{"compound": "bare Ru(0001) surface", "system": "reaction Hf(OtBu)4 → C16H35HfO4* + H* (by C-H scission; Hf(OtBu)4 = tetrakis(tert-butoxo)hafnium) at a full inhibitor layer of (dimethylamino)trimethylsilane (bound by SiMe3(NMe2) → SiC5H14N* + ½ H2; 1.9 per nm²), 1.57 nm² cell", "method": "r²SCAN+rVV10", "remark": "an unconfirmed saddle; the inhibitors move aside, over an unknown barrier", "reacting C-H distance at the transition state [Å]": 1.58, "reacting H-Ru distance at the transition state [Å]": 1.68, "reacting C-Ru distance at the transition state [Å]": 2.31}
{"compound": "bare W(110) surface", "system": "reaction Hf(NMe2)4 → C8H23HfN4* + H* (by C-H scission; Hf(NMe2)4 = tetrakis(dimethylamido)hafnium) at a full inhibitor layer of acetylacetone (enol) (bound by Hacac → C5H7O2* + ½ H2; 2.7 per nm²), less one molecule per cell,, 1.48 nm² cell", "method": "r²SCAN+rVV10", "reacting C-H distance at the transition state [Å]": 1.57, "reacting H-W distance at the transition state [Å]": 1.84, "reacting C-W distance at the transition state [Å]": 2.40}